First-principles data

Boltzmann equation in PET-MAD, on a structure that the potential relaxed and DFT didn't predicts that KYMg4Te6 (P-3m1) (temperature: 300) has an orientationally averaged κph at T = 300 K from the BTE with MLIP force constants of 4.44 W m⁻¹ K⁻¹, a BTE-calculated κ_latt in the direction of easiest heat flow at 300 K (ML interatomic potential) of 5.77 W m⁻¹ K⁻¹, a lowest directional lattice thermal conductivity at 300 K from the Boltzmann transport equation with a machine-learning interatomic potential of 1.79 W m⁻¹ K⁻¹, a κph anisotropy ratio (max/min, 300 K, MLFF + BTE) of 3.21, a direction-averaged LTC in the isotopically pure limit at 300 K (MLP-based phonon BTE) of 4.63 W m⁻¹ K⁻¹ and an avg. phonon linewidth/frequency (300 K, BTE, ML potential) of 1.10 %.

HSE06 predicts that rhombohedral Cr1 Mn1 Si1 V2 (R3m) has a calculated E_gap of 0.0 eV.

r²SCAN predicts that rhombohedral O6 Pd3 Te1 (R-3) has a ρ of 7.61 g/cc, an energy above the lowest-energy combination of other phases of 110 meV/atom and a cohesive energy Ec of 3.78 eV/atom.

HSE06 predicts that rhombohedral As2 Au3 Pt9 Sb14 Y3 Zr9 (R3) has a calculated smallest valence-to-conduction band separation at the same k-point of 1.19 eV and a calculated band gap including spin-orbit coupling of 1.00 eV.

r²SCAN predicts that a (210) slab of cubic C1 Ca6 O1 Sb2 (Fm-3m) (remark: may be polar) has a γ_surf of 0.9 J/m2.

HSE06 with spin-orbit coupling where it matters, at 300 K gives cubic Cs2 F6 K1 Tl1 (Fm-3m) a m*_DOS,h (HSE06) of 18.05 m₀.

r²SCAN gives K3Fe2Sc(SeO3)6 (P-31m) a volume per atom of 18 Å^3/atom.

rev-vdW-DF2 predicts that Cu4Te3 (R-3m) has a magnetic moment of 0.0 μB per atom.

r²SCAN predicts that monoclinic ordered BeGeAs1.5P0.5 (C2) has a ρ of 4.54 g/cc, an energy above the lowest-energy combination of other phases of 3 meV/atom and a cohesive energy Ec of 3.68 eV/atom.

r²SCAN gives MgTiRuSi (F-43m) a ρ of 5.90 g/cc, an energy above the lowest-energy combination of other phases of 210 meV/atom and a cohesive energy Ec of 4.82 eV/atom.

Boltzmann equation in PET-MAD, on a structure that the potential relaxed and DFT didn't predicts that cubic Au1 Ca2 P1 (Fm-3m) (temperature: 300) has a κC/(κP + κC) at 300 K (phonon BTE, ML potential) of 20.01 %, a MLIP-BTE ratio of four-phonon to total scattering for heat-conducting modes at T = 300 K of 18.8 %, a κ-weighted median phonon MFP (MLIP, BTE, 300 K) of 1.7 nm, a MLIP lattice thermal conductivity in the a direction at 300 K from the phonon BTE of 1.12 W m⁻¹ K⁻¹, a MLIP-based phonon thermal conductivity in the b direction at 300 K from Boltzmann transport theory of 1.12 W m⁻¹ K⁻¹ and a κL,c(300 K) from MLIP + phonon BTE of 1.12 W m⁻¹ K⁻¹.

r²SCAN gives a (102) slab of orthorhombic Cu2 La1 O4 (Cmmm) a γ_surf of 0.6 J/m2.

r2SCAN+rVV10 gives a (211) slab of tetragonal Hg1 P2 (I4_122) a γ_surf of 0.6 J/m2.

Boltzmann equation in PET-MAD, on a structure that the potential relaxed and DFT didn't predicts that LiBe2AlS4 (I-42m) (temperature: 300) has an orientationally averaged κph at T = 300 K from the BTE with MLIP force constants of 40.42 W m⁻¹ K⁻¹, a BTE-calculated κ_latt in the direction of easiest heat flow at 300 K (ML interatomic potential) of 43.04 W m⁻¹ K⁻¹, a lowest directional lattice thermal conductivity at 300 K from the Boltzmann transport equation with a machine-learning interatomic potential of 39.11 W m⁻¹ K⁻¹, a κph anisotropy ratio (max/min, 300 K, MLFF + BTE) of 1.10, a direction-averaged LTC in the isotopically pure limit at 300 K (MLP-based phonon BTE) of 41.54 W m⁻¹ K⁻¹ and an avg. phonon linewidth/frequency (300 K, BTE, ML potential) of 0.51 %.

r2SCAN+rVV10 gives the (001) surface of ZnBiSb (P41212) a γ_surf of 0.3 J/m2.

r²SCAN gives rhombohedral C2 Li4 Lu1 O4 Sc3 (R-3m) an incompressibility of 132 GPa.

HSE06 gives rhombohedral Ag3 Cu3 P12 Si6 Sn4 (R3m) a volume per atom of 19 Å^3/atom.

r²SCAN predicts that tetragonal C2 Ta1 Ti1 (P4_2/mmc) has a transport spin polarization (negative if minority spins dominate) of 0.00 %, a lowest plasma frequency ωp along any direction of 4.94 eV, an ωp (maximum over directions) of 6.31 eV, a resistivity × mean free path (ρλ) of 10.5 10⁻¹⁶ Ω m², a best-axis resistivity scaling figure of merit ρ0 × λ of 9.5 10⁻¹⁶ Ω m² and a product of bulk resistivity and mean free path along the least favourable axis of 13.3 10⁻¹⁶ Ω m².

r2SCAN+rVV10 gives rhombohedral In1 Sb1 Se2 Te1 (R3m) (temperature: 300) a maximum directional lattice thermal conductivity at 300 K from the Boltzmann transport equation with r2SCAN of 1.39 W m⁻¹ K⁻¹, an isotropic average of the lattice thermal conductivity tensor at 300 K without isotopic disorder (phonon Boltzmann equation, r2SCAN meta-GGA) of 1.09 W m⁻¹ K⁻¹, a relative weight of four-phonon processes in the scattering of heat-conducting phonons at 300 K (r2SCAN Boltzmann transport) of 9.8 %, a phonon mean free path at 50% cumulative lattice thermal conductivity at 300 K (BTE, r2SCAN) of 17.7 nm, a r2SCAN phonon thermal conductivity in the a direction at 300 K from Boltzmann transport theory of 1.39 W m⁻¹ K⁻¹ and a BTE-calculated b-direction phonon thermal conductivity κph at 300 K in r2SCAN of 1.39 W m⁻¹ K⁻¹.

r²SCAN predicts that orthorhombic O12 Sr2 Ti5 (Amm2) has an ε(0) of 62.

r²SCAN gives cubic B6 Ni20 Sc2 Zn1 (Fm-3m) a magnetic moment of 0.0 μB per atom.

r2SCAN+U predicts that monoclinic tristrontium uranate (Sr3UO6) (P2_1/c) has an incompressibility of 102 GPa.

optB86b-vdW predicts that KPt2S3 (R-3m) has a ΔHf of -0.7 eV/atom.

GGA-PBEsol gives the (111) surface of Mg13Ag12Al4Ge16 (I-43m) a γ_surf of 0.6 J/m2.